First-principles data

With r2SCAN, we obtain for AlRhIrMg (space group No. 216) a near-Fermi-level density of states (DOS, window half-width ≈ 0.4 eV) of 0.285 states/eV per atom.

Calculations on a neutral native zirconium interstitial in ZrSc4O (space group No. 2) (36-atom supercell) with r2SCAN yield a near-Fermi-level density of states (DOS, window half-width ≈ 0.4 eV) of 0.998 states/eV per atom.

With PBEsol, we obtain for Sn3NiFe2 (space group No. 65) a near-Fermi-level density of states (DOS, window half-width ≈ 0.4 eV) of 0.740 states/eV per atom, a spin polarization around the Fermi energy of -22.99 % and a largest local magnetic moment (spin contribution) of 1.515 μ_B.

Calculations on a neutral missing lanthanum atom in CuPd2La2 (space group No. 71) (40-atom supercell) with HISS yield a near-Fermi-level density of states (DOS, window half-width ≈ 0.4 eV) of 0.564 states/eV per atom.

With PBEsol, we obtain for zirconium on the tantalum site (8-fold site) in MoTa (space group No. 139) (substitution level 1/16) a near-Fermi-level density of states (DOS, window half-width ≈ 0.4 eV) of 0.685 states/eV per atom.

With r2SCAN+SOC, we obtain for gallium on the germanium site (9-fold site) in Zr5Ge3 (space group No. 69) (substitution level 1/12) a near-Fermi-level density of states (DOS, window half-width ≈ 0.4 eV) of 0.874 states/eV per atom.

Calculations on Zn4Cu3Ag (space group No. 123) with r2SCAN yield a near-Fermi-level density of states (DOS, window half-width ≈ 0.4 eV) of 0.241 states/eV per atom.

With r2SCAN+rVV10+SOC, we obtain for TiAl2 (space group I41/amd) a near-Fermi-level density of states (DOS, window half-width ≈ 0.4 eV) of 0.416 states/eV per atom.

Calculations on neutral antisite silicon on the palladium sublattice in NiPdHf3Si3 (space group No. 38) (48-atom supercell) with HSE06 yield a near-Fermi-level density of states (DOS, window half-width ≈ 0.4 eV) of 0.301 states/eV per atom.

Calculations on bismuth on the calcium site in Cu2CaO3 (space group No. 59) (substitution level 1/8) with r2SCAN+SOC yield a near-Fermi-level density of states (DOS, window half-width ≈ 0.4 eV) of 0.283 states/eV per atom.

Calculations on La substituting for Ba in Ba2WInO6 (space group Fm-3m) (1 in 8) with LDA (remark: doubtful: the average over energy may be far from the value at the Fermi level itself, and can even change the other way) yield a near-Fermi-level density of states (DOS, window half-width ≈ 0.4 eV) of 0.581 states/eV per atom.

Calculations on a neutral missing titanium atom (next to 3 N) in Al2Ti5CN2 (space group No. 166) (40-atom supercell) with TM yield a near-Fermi-level density of states (DOS, window half-width ≈ 0.4 eV) of 0.435 states/eV per atom.

Calculations on P substituting for O in cubic perovskite SrFeO3 (space group Pm-3m) (1 in 24) with r2SCAN-L yield a near-Fermi-level density of states (DOS, window half-width ≈ 0.4 eV) of 0.302 states/eV per atom, a net magnetic moment of the simulation cell (spin only) of 29.21 μ_B and a largest local magnetic moment (spin contribution) of 3.595 μ_B.

With HISS, we obtain for Ca2Rh4GaSn3 (space group C222) a near-Fermi-level density of states (DOS, window half-width ≈ 0.4 eV) of 0.359 states/eV per atom.

Calculations on a neutral missing aluminum atom (5-fold site) in Al6Au2Ba2Si3 (space group No. 107) (26-atom supercell) with r2SCAN yield a near-Fermi-level density of states (DOS, window half-width ≈ 0.4 eV) of 0.311 states/eV per atom.

Calculations on IrTiY2Si2 (space group No. 115) with SOGGA yield a near-Fermi-level density of states (DOS, window half-width ≈ 0.4 eV) of 0.801 states/eV per atom, a spin polarization around the Fermi energy of 0.03 % and a largest local magnetic moment (spin contribution) of 0.179 μ_B.

With LDA, we obtain for Mg2Rh (space group Cmcm) a near-Fermi-level density of states (DOS, window half-width ≈ 0.4 eV) of 0.301 states/eV per atom.

Calculations on Sn3Au4Ba2Sb (space group No. 21) with GAM yield a near-Fermi-level density of states (DOS, window half-width ≈ 0.4 eV) of 0.467 states/eV per atom.

With r2SCAN, we obtain for gallium on the indium site in InZr3C (space group No. 63) (substitution level 1/6) a near-Fermi-level density of states (DOS, window half-width ≈ 0.4 eV) of 0.596 states/eV per atom.

Calculations on phi-In2Ag with TM yield a near-Fermi-level density of states (DOS, window half-width ≈ 0.4 eV) of 0.384 states/eV per atom.

Calculations on MnSi2 (space group I4/mmm) with HSE12s yield a near-Fermi-level density of states (DOS, window half-width ≈ 0.4 eV) of 0.259 states/eV per atom, a spin polarization around the Fermi energy of -3.51 % and a largest local magnetic moment (spin contribution) of 2.699 μ_B.

Calculations on tin on the magnesium site in ZnRhZrMg (space group No. 216) (substitution level 1/8) with PBEsol yield a near-Fermi-level density of states (DOS, window half-width ≈ 0.4 eV) of 0.594 states/eV per atom.

Calculations on a neutral Se vacancy (site 3 of 4) in WTiMo2Se8 (space group Imm2) (24-atom cell) with rVV10 yield a near-Fermi-level density of states (DOS, window half-width ≈ 0.4 eV) of 0.446 states/eV per atom.

Calculations on aluminum on the boron site in FeW2B2 (space group No. 127) (substitution level 1/12) with HISS yield a near-Fermi-level density of states (DOS, window half-width ≈ 0.4 eV) of 0.298 states/eV per atom, a spin polarization around the Fermi energy of 19.86 %, a net magnetic moment of the simulation cell (spin only) of 16.72 μ_B and a largest local magnetic moment (spin contribution) of 2.811 μ_B.

Calculations on Hf substituting for Sc in Sc4Zr (space group C2/m) (1 in 24) with HSE12s yield a near-Fermi-level density of states (DOS, window half-width ≈ 0.4 eV) of 1.176 states/eV per atom.

With PBEsol, we obtain for iron on the cobalt site (next to 6 Co, 2 Pd and 4 Pt) in PdPt2Co5 (space group No. 139) (substitution level 1/20) a near-Fermi-level density of states (DOS, window half-width ≈ 0.4 eV) of 1.141 states/eV per atom, a spin polarization around the Fermi energy of -59.45 %, a net magnetic moment of the simulation cell (spin only) of 41.35 μ_B and a largest local magnetic moment (spin contribution) of 2.891 μ_B.

With r2SCAN, we obtain for copper on the iridium site (site 2 of 2) in Ir6MoV (space group No. 187) (x_Cu = 5.56%) a near-Fermi-level density of states (DOS, window half-width ≈ 0.4 eV) of 0.559 states/eV per atom.

With r2SCAN, we obtain for InAlLa4O (space group No. 107) a near-Fermi-level density of states (DOS, window half-width ≈ 0.4 eV) of 0.745 states/eV per atom, a VRH shear modulus G of 24.74 GPa, a VRH Young's modulus of 64.31 GPa, a mixing energy relative to La4Al2O and La4In2O in the I4/mmm structure of -5.207 meV atom⁻¹, a νH of 0.300 and an aggregate compressional wave velocity VP of 3.904 km/s.

With SCAN+rVV10, we obtain for neutral interstitial boron in AlCo7 (space group No. 225) (32-atom supercell) a near-Fermi-level density of states (DOS, window half-width ≈ 0.4 eV) of 0.655 states/eV per atom, a spin polarization around the Fermi energy of -45.42 % and a largest local magnetic moment (spin contribution) of 1.677 μ_B.

With r2SCAN, we obtain for Ti2PdGe2 (space group No. 127) a near-Fermi-level density of states (DOS, window half-width ≈ 0.4 eV) of 0.633 states/eV per atom.

With N12, we obtain for Ag substituting for Ir in Zr3IrRhAuZn3 (space group P3) (1 in 6) a near-Fermi-level density of states (DOS, window half-width ≈ 0.4 eV) of 0.637 states/eV per atom.

Calculations on tin on the aluminum site in Al2NiPtCo4 (space group No. 12) (substitution level 1/8) with HSE12 yield a near-Fermi-level density of states (DOS, window half-width ≈ 0.4 eV) of 0.198 states/eV per atom, a spin polarization around the Fermi energy of 8.84 %, a net magnetic moment of the simulation cell (spin only) of 34.65 μ_B and a largest local magnetic moment (spin contribution) of 2.294 μ_B.